Computed values

Task: estimate the transition-state theory on rev-vdW-DF2//r²SCAN+rVV10 result for the reaction [C6H6N]H* + Ru(EtCp)2 → [C6H6N]Ru(EtCp)* + EtCpH (Ru(EtCp)2 = bis(ethylcyclopentadienyl)ruthenium) at a full inhibitor layer of aniline (bound by aniline → aniline*; 3.3 per nm²) on a-HfO$_{2}$ with 6.7 F/nm² (1.19 nm² slab cell, gas phase at 10 Pa) (remark: not checked against measurements; a higher saddle may lie on the way; a spectator ligand has slipped on or left its metal; one patch of a glass that a learned potential made; the slab has a lower form; with estimated vibrations).
Answer: Arrhenius activation energy of the reaction from the adsorbed state (250 °C) 4.23 eV, log10 of the rate constant of the reaction from the adsorbed state in s⁻¹ (250 °C) -27.4, log10 of the reverse rate constant in s⁻¹ (250 °C) 5.6 and log10 of the reaction probability per collision (250 °C) -39.5